First-principles data

Within r2SCAN+rVV10, Cs2CuH3 (space group P63/mmc) is found to have a shortest Cu–H distance of 1.58 Å and a shortest Cs–H distance of 2.92 Å.
Within r2SCAN+rVV10, La4BBr5 (space group C2/m) is found to have a shortest La–B distance of 2.69 Å and a shortest La–Br distance of 3.03 Å.
Within DFT (r2SCAN), Ti2Cu2GeSiAs2 (space group P-4m2) is found to have a shortest Cu–As distance of 2.50 Å, a shortest Ge–Si distance of 2.52 Å and a shortest Ti–As distance of 2.67 Å.
Within r2SCAN+rVV10, Ag2PoSe3 (space group C2/c) is found to have a shortest Ag–Se distance of 2.81 Å and a shortest Po–Se distance of 2.87 Å.
Within DFT (r2SCAN), BaMgPdGa2 (space group Imm2) is found to have a shortest Pd–Ga distance of 2.62 Å, a shortest Mg–Pd distance of 2.65 Å and a shortest Ba–Ga distance of 3.44 Å.
Within DFT (r2SCAN), TaNb2W5 (space group I4/mmm) is found to have a shortest Ta–W distance of 2.77 Å, a shortest W–W bond length of 2.77 Å and a shortest Nb–W distance of 2.79 Å.
LiPdGa (space group P-3m1) was studied in DFT (r2SCAN), where its shortest Pd–Ga distance equals 2.58 Å and its shortest Li–Li bond length equals 2.59 Å.
RuIr3 (space group I4/mmm) was studied in DFT (r2SCAN), where its shortest Ir–Ir bond length equals 2.71 Å and its shortest Ru–Ir distance equals 2.71 Å.
Within DFT (r2SCAN), Rb3AsO4 (space group Pnma) is found to have a shortest As–O distance of 1.70 Å and a shortest Rb–O distance of 2.70 Å.
BaMgCuSn2 (space group I-4m2) was studied in DFT (r2SCAN), where its shortest Cu–Sn distance equals 2.80 Å, its shortest Mg–Sn distance equals 2.80 Å and its shortest Ba–Sn distance equals 3.65 Å.
Within DFT (r2SCAN), VPdPt (space group Imm2) is found to have a shortest Pd–Pt distance of 2.70 Å and a shortest V–Pt distance of 2.70 Å.
Within DFT (r2SCAN), BaRhZn (space group P-6m2) is found to have a shortest Rh–Zn distance of 2.50 Å and a shortest Ba–Zn distance of 3.43 Å.
Sc8Co2Sn (space group C2/m) was studied in DFT (r2SCAN), where its shortest Sc–Co distance equals 2.51 Å and its shortest Sc–Sn distance equals 3.11 Å.
RbLaHgS3 (space group Cmcm) was studied in r2SCAN+rVV10, where its shortest Hg–S distance equals 2.48 Å, its shortest La–S distance equals 2.91 Å and its shortest Rb–S distance equals 3.33 Å.
Li2HfI6 (space group R-3) was studied in r2SCAN+rVV10, where its shortest Hf–I distance equals 2.85 Å and its shortest Li–I distance equals 2.96 Å.
Li3Pt2Si (space group I41/amd) was studied in DFT (r2SCAN), where its shortest Li–Pt distance equals 2.47 Å, its shortest Pt–Si distance equals 2.47 Å and its shortest Li–Li bond length equals 2.57 Å.